Calculated properties

| Crystal | Space group | Theory | Bulk modulus B0 [GPa] |
|---|---|---|---|
| Ta2BAs | P63/mmc | r²SCAN | 216 |
| Ag2ZnSnTe4 | I-4 | r2SCAN+rVV10 | 47 |
| Zr4GeC2Bi | P-6m2 | r²SCAN | 136 |
| Co3As2O8 | P21/c | r2SCAN+U | 123 |
| Y6RuRh5 | Cmmm | r²SCAN | 118 |
| AuWTi2 | P4/mmm | r²SCAN | 177 |
| RuInBa2O6 | Fm-3m | r²SCAN | 156 |
| Ga2ZnRh4Sc | P4/mmm | r²SCAN | 194 |
| Ga2PdFe | P4/mmm | r²SCAN | 139 |
| SrSb2F12 | P-1 | r2SCAN+rVV10 | 28 |
| Zr3Rh2 | P4/mmm | r²SCAN | 147 |
| FeNa4O4 | P-1 | r2SCAN+U | 58 |